First-principles data

r2SCAN gives Fe3O5 (Cmcm) a formation energy from the elements of -1.5 eV per atom. r2SCAN predicts that Ti8N7 (P4332) has a formation energy from the elements of -1.9 eV per atom. r2SCAN predicts that Be5Ti4Si3 (Amm2) has a formation energy from the elements of -0.5 eV per atom. r2SCAN+rVV10 gives ThCu2K2S4 (C2/m) a formation energy from the elements of -1.4 eV per atom. r2SCAN gives Zr2Sc3N5 (C2/m) a formation energy from the elements of -2.1 eV per atom. r2SCAN+rVV10 gives Re4TlRb2CsTe8Se2 (R3) a formation energy from the elements of -0.5 eV per atom. r2SCAN+rVV10 predicts that PbS2 (P-3m1) has a formation energy from the elements of -0.1 eV per atom. r2SCAN predicts that ZnGe2Se (R3m) has a formation energy from the elements of -0.3 eV per atom. r2SCAN+rVV10 predicts that Cd4AsP3 (P21) has a formation energy from the elements of -0.1 eV per atom. Experimentally, SnSe (Pnma) has a formation enthalpy of -88.6 kJ/mol. HSE06 gives α-SnSe a formation energy from the elements of -0.4 eV per atom. r2SCAN gives Cu4MnGd (Cmmm) a formation energy from the elements of -0.2 eV per atom. r2SCAN+rVV10 gives Os3Sc13Te8 (P-4n2) a formation energy from the elements of -1.1 eV per atom.